First-principles data

crystal; system; method; remark; thermochemical threshold energy at 0 K [eV]
gas-phase dissociative ionization e⁻ + nPrNH2 → CH3CH2CHNH2⁺ + H + 2 e⁻; parent molecule: propylamine; B2GP-PLYP-D3(BJ)//ωB97X-D3(BJ); this method's mean absolute error is over its lab check's limit; 9.30
gas-phase EI fragmentation GeF3Br + e⁻ → [GeF3]⁺ + Br + 2e⁻; -; r2SCAN-D4//ωB97X-D3(BJ); not checked against measurements; 13.57
gas-phase ion-pair dissociation e⁻ + TaFCl3 → TaCl3⁺ + F⁻ + e⁻; -; CCSD(T)//ωB97X-D3(BJ); not checked against measurements; 10.05
the gas-phase dissociative ionization e⁻ + ReOF → ReO + F⁺ + 2 e⁻; -; CCSD(T)//ωB97X-D3(BJ); "not checked against measurements; some of this molecule's thresholds have a large triples correction; a ground state's spin is unsure; lacks the spin-orbit correction"; 23.13
the gas-phase ion-pair formation e⁻ + ZrCl3(NEtMe) → ZrCl2(NEtMe)⁺ (rearranged) + Cl⁻ + e⁻; -; r2SCAN-D4//ωB97X-D3(BJ); not checked against measurements; 8.01
gas-phase dissociative ionization e⁻ + 4-MeC6H4NH2 → C6H6N⁺ (SMILES Nc1cc[c]cc1) + CH3 + 2 e⁻; parent molecule: 4-methylaniline; PBE0-D3(BJ)//ωB97X-D3(BJ); -; 11.86
gas-phase dissociative electron attachment e⁻ + InH2(iPr) → InH(iPr)⁻ + H; -; r2SCAN-D4//ωB97X-D3(BJ); not checked against measurements; 1.56
the gas-phase dissociative ionization e⁻ + SnMeCl2 → SnCl2⁺ + CH3 + 2 e⁻; -; B2GP-PLYP-D3(BJ)//ωB97X-D3(BJ); not checked against measurements; 10.83
gas-phase dissociative electron attachment e⁻ + C5F12 → n-C4F9 + CF3⁻; parent molecule: perfluoropentane; r2SCAN-D4//ωB97X-D3(BJ); not checked against measurements; 2.01
the gas-phase dissociative ionization e⁻ + RuMeF → RuMe⁺ + F + 2 e⁻; -; r2SCAN-D4//ωB97X-D3(BJ); "not checked against measurements; a ground state's spin is unsure"; 12.16
gas-phase electron-impact dissociative ionization SiCl2(OH2) + e⁻ → Cl⁺ + SiCl(OH2) + 2e⁻; -; B2GP-PLYP-D3(BJ)//ωB97X-D3(BJ); not checked against measurements; 17.29
NH2⁻ formation from La(NH2)3 by gas-phase DEA with loss of neutral La(NH2)2; -; r2SCAN-D4//ωB97X-D3(BJ); not checked against measurements; 3.31
the gas-phase dissociative electron attachment e⁻ + GaMe(nBu) → GaMe + nBu⁻; -; PBE0-D3(BJ)//ωB97X-D3(BJ); not checked against measurements; 1.43
the gas-phase dissociative electron attachment e⁻ + CH2SiMe3 → CH3Si(CH)(CH3)2 + H⁻; parent molecule: trimethylsilylmethyl radical; B2GP-PLYP-D3(BJ)//ωB97X-D3(BJ); not checked against measurements; 3.82
gas-phase ion-pair dissociation e⁻ + VO(NH2)3 → V(NH2)3⁺ + O⁻ + e⁻; -; r2SCAN-D4//ωB97X-D3(BJ); not checked against measurements; 11.93
gas-phase EI fragmentation C4H2 + e⁻ → [CHCCC]⁺ + H + 2e⁻; parent molecule: butadiyne; CCSD(T)//ωB97X-D3(BJ); -; 15.84